First-principles data

Bis(diethylamino)silane adsorbed on a full inhibitor layer of (dimethylamino)trimethylsilane (bound by SiMe3(NMe2) + H* → SiC3H9* + C2H7N; 2.8 per nm²), less one molecule per cell, on amorphous SiO2 with 4.1 OH/nm² (1.45 nm² cell) was studied in rev-vdW-DF2//r2SCAN+rVV10 (remark: not checked against measurements; one patch of a glass that a learned potential made; the slab has a lower form), where its energy change on adsorption of the intact molecule (negative if bound) equals -0.64 eV.
Butylamine adsorbed on Ru (0001), bare (1.01 nm² cell) was studied in r2SCAN+rVV10, where its energy change on adsorption of the intact molecule (negative if bound) equals -1.85 eV.
Tricarbonyl(trimethylenemethane)ruthenium adsorbed on a full inhibitor layer of butanethiol (bound by BuSH → C4H9* + S* + ½ H2; 2.7 per nm²) on bare W(110) (1.48 nm² cell) was studied in rev-vdW-DF2//r2SCAN+rVV10 (remark: not checked against measurements), where its energy change on adsorption of the intact molecule (negative if bound) equals -0.51 eV.
Dicarbonyl(cyclopentadienyl)(ethyl)ruthenium adsorbed on β-Si3N4(0001) with 6.0 OH and 6.0 NH per nm² (1.50 nm² cell) was studied in ωB97M-V//r2SCAN+rVV10 (remark: not checked against measurements; the slab has a lower form), where its energy change on adsorption of the intact molecule (negative if bound) equals -0.75 eV.
Within ωB97M-V//r2SCAN+rVV10, tricarbonyl(trimethylenemethane)ruthenium adsorbed on non-crystalline Al2O3 with an areal fluorine density of 7.2 atoms nm⁻² (1.11 nm² cell) (remark: not checked against measurements; one patch of a glass that a learned potential made; the slab has a lower form) is found to have an energy change on adsorption of the intact molecule (negative if bound) of -1.06 eV.